DFT results

Within r²SCAN+rVV10, the etch step (*Ge)Ge(OH)3 + H2O(g) + NH3(g) → *GeH + Ge(OH)4(g) + NH3(g) (H2O breaking the last Ge-Ge back bond, with NH3 as the proton's relay; once the site has reacted with 2 H2O) on slab of Ge(111) whose top-layer atoms are each capped with one H (1.25 nm² cell) (remark: may include the relief of strain in an etched pit) is found to have a ΔZPE of reaction (isolated reactants to isolated products) of -0.03 eV. The etch step (*O)2SiF2 + HF(g) → (*O)SiF3 + *OH (HF breaking the Si-O back bond, with a neighbouring group of the surface as the proton's relay) on amorphous SiO2 surface bearing 4.1 OH per square nanometre (at a site where one Si atom starts bonded to F at 1.58, F at 1.58, O at 1.59, O at 1.61 Å, 1.45 nm² cell) was studied in r²SCAN+rVV10 (remark: one patch of a glass that a learned potential made; one site of one small amorphous model; the surface is metastable, as it has a lower form), where its zero-point contribution to the reaction energy, referenced to the separated reactants and taken to the product equals 0.10 eV.